cubic K2SiF6 (space group Fm-3m), +1.6% uniaxial strain along [001], other dimensions held / BLYP / strain energy: 0.558 meV/atom / uniaxial stress σ (positive in tension): 0.758 GPa
MnCuSb (space group I4̄m2) / DFT (PBEsol) / unit-cell parameter a: 4.241 Å / unit-cell edge length c: 5.936 Å / crystal density: 7.473 g/cm3 / average distance from each atom to its closest neighbor: 2.588 Å
β-Si3N4 (space group P63/m), +2% biaxial strain in the (11-20) plane / DFT-LDA / conduction-band effective mass: 0.49 m_0; vs experiment: Si3N4 (amorphous): electron mass = 0.5 m_e (film, approximate value)
FeSeS (space group Pmn2₁), +1.2% (100) biaxial strain / HSE06 hybrid DFT / theoretical bandgap: 1.63 eV